CaY2ZrO6 (R3), Li_Ca by HSE06 → trap level E_t − E_v (+1/-1) 0.95 eV, trap depth E_c − E_t (+1/-1) 5.28 eV
LuCr4Al8 (I4/mmm), (110) surface, ending in 2 Al over 2 Al and LuCr2 by r²SCAN → vacuum work function 4.60 eV
Sc3GaTe6 (Cmc21), Ga on Te's site, site 4a at 0 0.46 0.8, in the growth that favours it most by r2SCAN+rVV10 with HSE06 band edges (remark: further charges may be stable) → E_f(q = +3, E_F = E_VBM) 1.35 eV, E_f(q = +2, E_F = E_VBM) 1.57 eV, E_f(q = +1, E_F = E_VBM) 1.65 eV, E_f(q = 0, E_F = E_VBM) 2.43 eV, E_f(q = -1, E_F = E_VBM) 3.27 eV
monoclinic gallium(III) sulfide, F_S, Wyckoff site 4a, (x, y, z) = (0.2, 0.09, 0.63), atomic chemical potentials minimizing the defect formation energy by r2SCAN with HSE06 band edges → formation energy (E_F = E_g/2) 0.83 eV